Calculated properties

formula; symmetry; system; functional; median energy of the optical transitions [eV]
cubic BaZrF6; Fm-3m, cubic; -0.75% biaxial strain in the (110) plane; HSE06+BSE; 9.868